Crystal, Symmetry, System, Theory, Remark, Result
Cd0.8125Zn0.1875Se/Zn0.375Cd0.25Mg0.375Se0.9375Te0.0625 heterojunction on InP(001), -, -, HSE06 + SOC, -, conduction band discontinuity ΔEc (positive if higher in the second layer) 0.625 eV; valence band discontinuity ΔEv (positive if higher in the first layer) 0.149 eV; computed band gap Eg of the first layer 1.46 eV; computed band gap Eg of the second layer 2.23 eV
tetragonal TiAlN2(001) [rock salt (100)] with a bcc Li(100) overlayer, -, -, r²SCAN+rVV10, -, work of interfacial separation 1.58 J m-2; minimum interfacial distance 2.01 Å; contact potential difference Φ(film) − Φ(substrate) 1.36 eV
GaSb/In0.8125Al0.1875As0.6875Sb0.3125 heterojunction on GaSb(001), -, -, HSE06 + SOC, -, conduction band discontinuity ΔEc (positive if higher in the second layer) -0.540 eV; valence band discontinuity ΔEv (positive if higher in the first layer) 0.375 eV; computed band gap Eg of the first layer 0.589 eV; computed band gap Eg of the second layer 0.424 eV
orthorhombic Ag2GeS3(100)/trigonal PtS2(0001) junction, -, -, r²SCAN+rVV10 with HSE06 band edges, -, valence band discontinuity ΔEv (positive if higher in the film) 0.205 eV; conduction band discontinuity ΔEc (positive if higher in the film) 0.625 eV
rhombohedral Ge4As2Te7(0001) with an orthorhombic SiS2(100) overlayer, -, -, r²SCAN+rVV10, -, work of interfacial separation 0.143 J m-2; minimum interfacial distance 3.73 Å; interface dipole Δ -0.0800 eV
ordered In0.5Ga0.5AlO3, "C2/c, no. 15", -, r²SCAN, -, net magnetization 0.00 μB per atom
tetragonal SrCu2O2(101) with a rhombohedral Sb(01-15) overlayer, -, -, r²SCAN+rVV10, this method failed a lab check: work of separation, work of interfacial separation 0.627 J m-2
strontium calcium oxide (SrCa2O3), "Immm, no. 71", (001) surface plane, r²SCAN, -, surface energy 0.69 J m-2
SrAs2P, "C2/m, no. 12", -, r²SCAN, -, volume per atom 24.5 Å³ per atom
nickel vanadium telluride (NiVTe2), "P-3m1, no. 164", -, r²SCAN, -, bulk elastic modulus 62 GPa
6H SiC(0001)B with a loellingite FeAs2(001) overlayer, -, -, r²SCAN+rVV10, -, minimum interfacial distance 1.97 Å
C15 YPt2(110)/orthorhombic GdAlO3(001), -, -, r²SCAN+rVV10 with HSE06 band edges, this method failed a lab check: a barrier's change between two metals on one substrate; 4f levels left out, n-type SBH 2.55 eV; p-type SBH 4.28 eV
Pd(111) deposited on NaCl(110) (rock salt structure), -, -, r²SCAN+rVV10, -, interface spacing 2.52 Å
LaAl0.25Sc0.75O3/PbHfO3 on NdScO3(001), -, -, a dielectric-dependent hybrid + SOC, -, valence band discontinuity ΔEv (positive if higher in the first layer) -0.652 eV; computed band gap Eg of the first layer 6.26 eV; computed band gap Eg of the second layer 3.10 eV
"tetragonal KAgO(110)/orthorhombic AlInN2(010) [wurtzite (10-10)] junction, fit 2", -, -, r²SCAN+rVV10 with HSE06 band edges, -, valence band discontinuity ΔEv (positive if higher in the film) -1.02 eV; conduction band discontinuity ΔEc (positive if higher in the film) -0.578 eV
rhombohedral Bi2Te3(0001) with a cubic TiW(111) [bcc (111)] overlayer, -, -, r²SCAN+rVV10, -, minimum interfacial distance 2.69 Å; interface dipole Δ -1.00 eV
orthorhombic MgTi2O5(110)/monoclinic ScNbO4(010) junction, -, -, r²SCAN+rVV10 with HSE06 band edges, -, valence band discontinuity ΔEv (positive if higher in the film) 0.344 eV; conduction band discontinuity ΔEc (positive if higher in the film) -0.342 eV
tetragonal BaCu2O2(001) with a cubic TiPtGe(100) overlayer, -, -, r²SCAN+rVV10, -, work of interfacial separation 2.15 J m-2; minimum interfacial distance 1.92 Å; interface dipole Δ 2.56 eV
CuZn(110) deposited on BeAl2O4(100) (olivine structure), -, -, r²SCAN+rVV10, -, interface spacing 1.84 Å
Zr6CuO, P-1, -, r²SCAN, -, first-stage gravimetric Mg uptake capacity 7.8 %
trigonal CaMg2N2(10-11)/cubic CaO(100) junction, -, -, r²SCAN+rVV10 with HSE06 band edges, -, valence band discontinuity ΔEv (positive if higher in the film) 2.32 eV; conduction band discontinuity ΔEc (positive if higher in the film) 0.311 eV
Pa-3 MgSe2(100) on Fm-3m CaTe(100), -, -, r²SCAN+rVV10 with HSE06 band edges, -, valence band discontinuity ΔEv (positive if higher in the film) -0.372 eV; conduction band discontinuity ΔEc (positive if higher in the film) 0.270 eV
cubic CdTe(110) with a tetragonal MnIr(112) overlayer, -, -, r²SCAN+rVV10, this method failed a lab check: work of separation, work of interfacial separation 1.83 J m-2
In(101) deposited on ZnO(11−20) (wurtzite structure), -, -, r²SCAN+rVV10, this method failed a lab check: a work of adhesion's change between two substrates, work of separation (WoS) 0.950 J m-2; work of adhesion (capped at twice the metal surface energy) 0.948 J m-2; θc 33.3 degrees
"orthorhombic SrGa2Te4(110)/cubic Si(111) junction, fit 2", -, -, r²SCAN+rVV10 with HSE06 band edges, -, valence band discontinuity ΔEv (positive if higher in the film) -0.638 eV; conduction band discontinuity ΔEc (positive if higher in the film) -0.907 eV
monoclinic AlGa3N4(010) [wurtzite (11-20)] with a fluorite-type NiSi2(111) overlayer, -, -, r²SCAN+rVV10, this method failed a lab check: work of separation, work of interfacial separation 1.84 J m-2
P63/mmc BN(0001) on P-3m1 SrZn2As2(0001), -, -, r²SCAN+rVV10 with HSE06 band edges, -, valence band discontinuity ΔEv (positive if higher in the film) -2.38 eV; conduction band discontinuity ΔEc (positive if higher in the film) 2.05 eV
cubic KBr(100) with a fcc Ag(100) overlayer, -, -, r²SCAN+rVV10, -, minimum interfacial distance 3.22 Å; interface dipole Δ 1.20 eV
zinc-blende ZnTe(100) with a tetragonal TiAl3(001) overlayer, -, -, r²SCAN+rVV10, this method failed a lab check: work of separation, work of interfacial separation 1.68 J m-2
tetragonal NiF2(100) with a fcc Cu(100) overlayer, -, -, r²SCAN+rVV10, this method failed a lab check: work of separation, work of interfacial separation 0.822 J m-2
"orthorhombic Sr3GeO(010) with a X1-La2SiO5(100) overlayer, fit 2", -, -, r²SCAN+rVV10, -, minimum interfacial distance 2.35 Å; interface dipole Δ -0.422 eV
Pnma GaO2H(100) on P63mc MgTe(10-10), -, -, r²SCAN+rVV10, -, work of interfacial separation 0.401 J m-2; minimum interfacial distance 2.10 Å; interface dipole Δ -0.801 eV